Formula & Symmetry & Case & Functional & Result \\
\hline
Na2AgPbCl6 & R3 & Mg substituting for Na (site 1 of 2), 1 in 8 & PBEsol & DOS near E$_{F}$ (about ±0.4 eV) 0.308 states/eV per atom \\
ScNbPd6 & P4/mmm & - & r2SCAN & DOS near E$_{F}$ (about ±0.4 eV) 0.427 states/eV per atom \\
Ti$_{3}$GeN & #63 & - & r2SCAN & DOS near E$_{F}$ (about ±0.4 eV) 0.518 states/eV per atom \\
SnCo$_{2}$Nb & #51 & neutral vacancy on the Sn sublattice (14-fold site), simulation box of 32 atoms & PBEsol & DOS near E$_{F}$ (about ±0.4 eV) 0.815 states/eV per atom; near-E$_{F}$ spin polarization -11.52 %; net spin magnetization integrated over the cell 7.783 μ_B; largest on-site spin moment 0.912 μ_B \\